Simulation summary

Y2Rh2Sn intermetallic (P4/mbm, no. 127)
functional: PBE
enthalpy of formation: -0.80 eV per atom

V2MnB2 (P4/mbm)
functional: r²SCAN
density: 6.43 g/cm3
E_coh per atom: 5.68 eV per atom
N(EF): 0.567 per eV per atom

Rb3Mn2Pd2F12 (Cmmm)
functional: r²SCAN+U
largest atom-resolved magnetic moment: 3.63 μ_B
μ_0M_s: 0.00 T
modulus of the electron spin polarization P(EF): 0.0 %
ferromagnetic stabilization energy relative to the lowest competing magnetic order: -91 meV per magnetic atom

calcium manganese zinc antimonide (CaMnZnSb2) (P-3m1, no. 164)
functional: r²SCAN
magnetisation μ_0M computed with the r²SCAN functional: 0.00 T

Ti2Cr2AlC3 MAX phase
functional: r²SCAN
density: 4.98 g/cm3
N(EF): 0.32 per eV per atom

OsN2F3 (C2/c, no. 15)
functional: r²SCAN
calculated smallest direct band-gap energy Eg,dir: 0.72 eV

half-Heusler LiMgSb
functional: r²SCANh
calculated Eg: 1.71 eV

UNTe (P4/nmm)
functional: PBE
largest atom-resolved magnetic moment: 0.93 μ_B
μ_0M_s: 0.18 T
modulus of the electron spin polarization P(EF): 100 %
ferromagnetic stabilization energy relative to the lowest competing magnetic order: 10 meV per magnetic atom